DFT results

* AlN (wurtzite), Mg content 25% and Ta content 12.5% of cation sites, (0001) film, 0% biaxial strain, one Al30Mg12Ta6N48 SQS: r²SCAN+rVV10 volume per cation site 22.64 Å³, c/a ratio 1.570, mean internal parameter u 0.3865, mean in-plane stress (positive if tensile) 0.0 GPa
* NH2/NH-terminated amorphous Si3N4 (4.3 NH2/nm², 4.3 NH/nm²), reaction [C5H7O2]* + Mo(PhEt)2 → [C5H7O2]Mo(PhEt)* + PhEt (Mo(PhEt)2 = bis(ethylbenzene)molybdenum) at a full inhibitor layer of acetylacetone (enol) (bound by Hacac + NH2* → C5H7O2* + NH3; 3.4 per nm²), less one molecule per cell,, 1.16 nm² periodic slab model: optB88-vdW//r²SCAN+rVV10 (remark: not checked against measurements; crowded by its periodic images; from a constrained structure, not a true saddle; its edge-sharing tetrahedra may be unusually reactive; one patch of a glass that a learned potential made; the slab has a lower form; the top may be a constrained point on the way into the layer) activation barrier (from the adsorbed state) 1.33 eV
* BMe3 adsorbed on α-cristobalite SiO2(101) with 4.9 single silanols per nm², 0.61 intact molecules per nm²: ωB97M-V//r²SCAN+rVV10 (remark: the same calculation in r2SCAN+rVV10 missed its lab check) adsorption energy (negative if bound) -0.43 eV
* amorphous phase of InGaZnO4 (270 K/ps quench), In atom (bonded to 5 O at 2.03 to 2.20 Å) (the higher in coupling of 2 such), melt-quench model no. 3, without defects: r²SCAN (remark: such values missed their lab check, which had only other elements; a learned potential made the glass) quadrupole coupling C_Q of ¹¹⁵In 218 MHz, field-gradient asymmetry η 0.44
* single adatom of Ru on Ta(110) with one quarter of its top-layer sites taken by Pt: GGA-PBEsol (remark: the same calculation in r2SCAN+rVV10 missed its lab check on metal adatoms; the added element's arrangement is assumed) adsorption energy from the free atom (negative if bound) -7.197 eV
* Al on Ga's site with added F near the interface of amorphous SiO2 on amorphous InGaZnO4 (model 2), 6.4 Å into the amorphous InGaZnO4 from interface 1: HSE (remark: one site in one model; its depth differs with its charge) net spin moment (charge state +2) 1 μB, largest Hirshfeld spin of one atom, on O (charge state +2) 0.55 μB
* ionizing electron–Ru(C2H4)(CO) collision in the gas phase that yields the Ru(CO) cation, a neutral C2H4 fragment and 2 free electrons: r²SCAN-D4//ωB97X-D3(BJ) (remark: not checked against measurements; a ground state's spin is unsure) thermochemical threshold energy at 0 K 9.41 eV
* AlH(CH3)2Cl* + Cu* → Al(CH3)2Cl* + CuH* on Al-terminated θ-CuAl2(001): r²SCAN+rVV10//rev-vdW-DF2 (remark: this method puts whole depositions too far uphill; an adsorbate has partly split; the surface itself rearranges) reaction energy (each species adsorbed separately) 0.06 eV
* gas-phase dissociative ionization e⁻ + ZrCl3(Me-amd) → ZrCl3 + Me-amd⁺ (rearranged) + 2 e⁻, Me-amd: N,N'-dimethylacetamidinato: B2GP-PLYP-D3(BJ)//ωB97X-D3(BJ) (remark: not checked against measurements) thermochemical threshold energy at 0 K 13.10 eV
* amorphous Al2O3 with 7.2 OH per 100 Å² of surface, reaction [C5H7O2]* + HfCl4 → Cl* + [C5H7O2]HfCl3* at a full inhibitor layer of acetylacetone (enol) (bound by Hacac + OH* → C5H7O2* + H2O; 3.6 per nm²), 1.11 nm² supercell, gas pressure 10 Pa: transition-state theory on r²SCAN+rVV10 (remark: not checked against measurements; a product has no bond to the surface, and might desorb; an unconfirmed saddle; one patch of a glass that a learned potential made; the slab has a lower form; with estimated vibrations) log10 of the net rate per site in s⁻¹, ignoring competing reactions (150 °C) -3.5, log10 of the net rate per site in s⁻¹, ignoring competing reactions (250 °C) -0.4, log10 of the net rate per site in s⁻¹, ignoring competing reactions (350 °C) 0.9
* HfO2/SiO2:N/Si(001), Si atom (bonded to 3 Si at 2.38 to 2.40 Å; 0.0 Å from the defect's centre; 0.2 Å into the Si from the Si/SiO2 interface at the channel's lower face) at a Si dangling bond (backed by three Si) (charge -1; 0.2 Å into the Si from the Si/SiO2 interface at the channel's lower face) in a stack: HSE06 ΔSCF (remark: atoms' shifts narrowly missed their lab check; one small model of the interface; the frozen core made Si's shifts 12% too large in test molecules) core-level Si 2p binding-energy shift (relative to the mean line inside the Si without the defect) -1.31 eV
* uncovered TiN(100) compared with amorphous SiO2 having an OH density of 4.1 nm⁻², initial uptake of (benzene)(1,3-cyclohexadiene)ruthenium after the inhibitor (dimethylamino)trimethylsilane (100 Pa; a full layer wherever it stays), P_prec = 10 Pa: transition-state theory on r²SCAN+rVV10 (no better than guessing on published processes) (remark: this method missed its lab check on sticking probabilities; first steps on ideal surfaces, not a film's selectivity; one patch of a glass that a learned potential made; the limits are for a further step that takes 1 s or no time; the slab has a lower form; this approach missed its lab check on selectivity; uptake on SiO2 is rough; uptake on TiN(100) may be too high) lower limit of log10 of the uptake rate on TiN(100) over that on SiO2 (150 °C) 39.9, lower limit of log10 of the uptake rate on TiN(100) over that on SiO2 (250 °C) 33.4, upper limit of log10 of the uptake rate on TiN(100) over that on SiO2 (150 °C) 48.5, upper limit of log10 of the uptake rate on TiN(100) over that on SiO2 (250 °C) 42.9
* gas-phase protolysis Ir(EtCp)(cod) + HCl → Ir(cod)Cl + EtCpH, EtCpH: 1-ethylcyclopentadiene, cod: 1,5-cyclooctadiene: ωB97M-V//ωB97X-D3(BJ) Eckart tunneling factor at the highest transition state (100 °C) 1, Eckart tunneling factor at the highest transition state (200 °C) 1, Eckart tunneling factor at the highest transition state (300 °C) 1, Eckart tunneling factor at the highest transition state (400 °C) 1
* amorphous phase of In-Ga-Zn-O with 2:1:1 cation stoichiometry, In atom (bonded to 6 O; 2.22 Å from the defect) at an O vacancy (charge +2; the missing O was bonded to 4 In; nearest metals In at 2.1 Å, In at 2.2 Å, In at 2.6 Å, In at 2.9 Å and In at 3.5 Å): LAK on r²SCAN geometries (remark: such values missed their lab check, which had only other elements; a learned potential made the glass) quadrupole coupling C_Q of ¹¹⁵In 235 MHz
* H3PO4-promoted hydrolytic cleavage of the Si(NH2)2-NH bond (Si–N) in cyclic Si(NH2)2NH(SiH2NH) (a cluster model for silicon nitride) in water, 3 extra explicit H2O, [etchant] = 1 M, associative pathway: LC-ωPBE-D3(BJ)/SMD//B3LYP-D4 (remark: this method missed its lab check) Gibbs energy of the reactant complex relative to the separated reactants (25 °C) -2.0 kJ/mol, Gibbs energy of the first transition state relative to the separated reactants (Si-O forms, 25 °C) 6.7 kJ/mol, Gibbs energy of the first intermediate relative to the separated reactants (adduct, 25 °C) -37.1 kJ/mol, Gibbs energy of the second transition state relative to the separated reactants (2 H transfers, 25 °C) -38.4 kJ/mol, Gibbs energy of the second intermediate relative to the separated reactants (adduct, 25 °C) -92.4 kJ/mol, Gibbs energy of the third transition state relative to the separated reactants (2 H transfers, 25 °C) -66.9 kJ/mol
* free-standing (011) slab of polar orthorhombic (Pca21) HfO2 with 10 cation layers, bulk polarization along c, pristine surfaces: one-shot HSE06 on r²SCAN+rVV10 orbitals and geometries (remark: not checked against measurements; it may have no barrier to the lower form; only metastable; the k-mesh can miss a band edge) ionisation energy (polarization's positive face) 4.14 eV, ionisation energy (polarization's negative face) 7.07 eV, electron affinity (polarization's positive face) 1.46 eV, electron affinity (polarization's negative face) 4.39 eV, computed band gap (counting any surface states) 2.68 eV